NaAg2AlCl6 (space group R3), +1.6% biaxial strain in the (10-10) plane; hybrid DFT (HSE06); calculated Eg 4.3 eV
Fe4CoGa5 (space group P4/mmm); rMS-RPBEl; DOS within ~0.2 eV of EF 0.822 states/eV per atom; degree of spin polarisation around EF -65.33 %; maximum spin magnetic moment on a single atom 0.837 μB
TaRhAu (space group I4mm), -1.2% biaxial strain in the (001) plane; DFT (PBEsol); reflectance at 589 nm 47.64 %; n at 589 nm 4.848; absorption index k at 589 nm 1.685; n at 193 nm 1.593; absorption index k at 193 nm 2.363
Ca2TeF2 (space group P-3m1), -1% biaxial strain in the (11-20) plane; DFT (r2SCAN) (remark: doubtful); hole effective mass (harmonic mean over directions) 0.626 m_0